aluminum-doped 3C-SiC (F-43m) with [Al_C] = 4.5×10²⁰ cm⁻³ (0.926% of that sublattice), non-SOC calculation, ordered array of neutral impurities, host at its undoped r2SCAN lattice constants by LAK on r2SCAN geometries (remark: not checked against measurements) → net magnetic moment per dopant 1 μB, atom-resolved magnetic moment M(Al) 0.14 μB, magnetic moment on the atoms neighboring Al 0.20 μB
3C-SiC (F-43m) with Ga on 1.56% of the C sites (7.6×10²⁰ cm⁻³), periodic array of neutral dopants, at the undoped r2SCAN lattice, no spin-orbit coupling by TASK on r2SCAN geometries (remark: not checked against measurements) → net magnetic moment per dopant 1 μB, atom-resolved magnetic moment M(Ga) 0.23 μB, magnetic moment on the atoms neighboring Ga 0.18 μB
rhombohedral InGaZnO4 (R3m) with Nb substituting for 11.1% of the Zn (1.4×10²¹ dopants per cm³), layered Ga/Zn ordering, periodically repeated neutral impurities, r2SCAN lattice of the pure host crystal, spin-orbit coupling not included by HSE06 on r2SCAN geometries (remark: not checked against measurements; its carriers are neither clearly free nor bound) → net magnetic moment per dopant 2 μB, atom-resolved magnetic moment M(Nb) 1.51 μB, magnetic moment on the atoms neighboring Nb 0.05 μB
Al-doped 4H-SiC (P6₃mc, 1.56% of C sites substituted, 7.6×10²⁰ cm⁻³), ordered array of neutral impurities on hexagonal (h) sites, 4 nearest-neighbor Si, pure host's r2SCAN lattice, local symmetry 3m, spin-orbit coupling neglected by HSE06 on r2SCAN geometries (remark: not checked against measurements; another form is close in energy, and other methods may prefer it) → net magnetic moment per dopant 1 μB, atom-resolved magnetic moment M(Al) 0.14 μB, magnetic moment on the atoms neighboring Al 0.21 μB
rhombohedral InGaZnO4 (R3m) with Ti substituting for 11.1% of the Zn (1.4×10²¹ dopants per cm³), layered Ga/Zn ordering, periodically repeated neutral impurities, r2SCAN lattice of the pure host crystal, spin-orbit coupling not included by TASK on r2SCAN geometries (remark: not checked against measurements) → net magnetic moment per dopant 0.97 μB, atom-resolved magnetic moment M(Ti) 0.93 μB, magnetic moment on the atoms neighboring Ti -0.12 μB
Ce-doped β-Ga2O3 (C2/m, 8.33% of Ga sites substituted, 3.2×10²¹ cm⁻³), neutral dopant in a periodic supercell, site coordinated by 6 O, undoped r2SCAN lattice parameters, without SOC by LAK on r2SCAN geometries (remark: not checked against measurements; dopant states pin the Fermi level, so the carrier count is an estimate) → net magnetic moment per dopant 0.91 μB, atom-resolved magnetic moment M(Ce) 0.91 μB, magnetic moment on the atoms neighboring Ce -0.04 μB
SiGe (F-43m) with N on 1.56% of the Ge sites (3.7×10²⁰ cm⁻³), ordered alloy, periodic array of neutral dopants, at the undoped r2SCAN lattice, site symmetry 3m, no spin-orbit coupling by r2SCAN meta-GGA (remark: not checked against measurements) → net magnetic moment per dopant 1 μB, atom-resolved magnetic moment M(N) 0.06 μB, magnetic moment on the atoms neighboring N 0.24 μB
4H-SiC (P63mc) doped with aluminum to 1.3×10²¹ cm⁻³ (2.78% of the carbon sites), ordered neutral k-site dopants, 4 Si neighbors, undoped-host lattice (r2SCAN), site sym. 3m, w/o SOC by TASK on r2SCAN geometries (remark: not checked against measurements; another form is close in energy, and other methods may prefer it) → net magnetic moment per dopant 1 μB, atom-resolved magnetic moment M(Al) 0.15 μB, magnetic moment on the atoms neighboring Al 0.21 μB
bulk GaN (P63mc) in which germanium occupies 6.25% of the nitrogen positions (impurity density 2.7×10²¹ cm⁻³), non-SOC calculation, ordered array of neutral impurities, host at its undoped r2SCAN lattice constants by LAK on r2SCAN geometries (remark: not checked against measurements) → net magnetic moment per dopant 0.57 μB, atom-resolved magnetic moment M(Ge) 0.19 μB, magnetic moment on the atoms neighboring Ge 0.10 μB
3C-SiC (F-43m) with B on 3.12% of the C sites (1.5×10²¹ cm⁻³), periodic array of neutral dopants, at the undoped r2SCAN lattice, no spin-orbit coupling by r2SCAN meta-GGA (remark: not checked against measurements) → net magnetic moment per dopant 0.33 μB, atom-resolved magnetic moment M(B) 0.05 μB, magnetic moment on the atoms neighboring B 0.03 μB
3C-SiC crystal (F-43m) with 3.0×10²¹ nitrogen atoms per cubic centimeter incorporated on 6.25% of its silicon sites, periodic dopant array, charge state q = 0, cell fixed to the undoped r2SCAN lattice, local symmetry 3m, no SOC by r2SCAN meta-GGA (remark: not checked against measurements) → net magnetic moment per dopant 1 μB, atom-resolved magnetic moment M(N) 0.20 μB, magnetic moment on the atoms neighboring N 0.29 μB
Re-substituted 2H-MoS2 (P63/mmc, 12.5% of the Mo sublattice, 2.3×10²¹ dopants/cm³), neutral dopants periodically arranged in the layered bulk, cell fixed to the undoped r2SCAN+rVV10 one, spin-orbit interaction omitted by LAK on r2SCAN+rVV10 geometries (remark: not checked against measurements) → net magnetic moment per dopant 0.84 μB, atom-resolved magnetic moment M(Re) 0.44 μB, magnetic moment on the atoms neighboring Re 0.02 μB